Q: What does PET-MAD-S 1.6 (machine-learned potential) give for InAlSb2 in P3m1 (ε_[11-20] = +1.5%, uniaxial)?
A: The cell volume per atom is 32 A^3/atom.

Q: What does GGA-PBEsol give for MgCdZn4O6 in P3m1 (ε_[1-100] = +1%, uniaxial)?
A: The mean transverse normal strain is -0.365 %.